[r2SCAN+U] PbMn(SO4)2 [P43212, no. 96]: shear modulus = 29.6 GPa, Young's modulus = 77.9 GPa, Poisson ratio = 0.32, density = 4.76 g/cm³, hydrostatic bulk modulus = 71.6 GPa, universal anisotropy index = 0.80